low-density non-crystalline InGaZnO4 (mass density 4.75 g/cm³), Zn atom (bonded to 4 O at 1.93 to 2.08 Å), defect-free quenched configuration #1 | HSE06 on r²SCAN geometries (remark: such values missed their lab check; a learned potential made the glass) | QCC C_Q for Zn-67: 23.5 MHz